DFT results

[LDA (VWN)] NaBaSrO6I (space group F-43m) (remark: doubtful: it includes the strain energy of another functional's geometry): energy of mixing from NaBa2O6I and NaSr2O6I in the Fm-3m structure = 6.320 meV/atom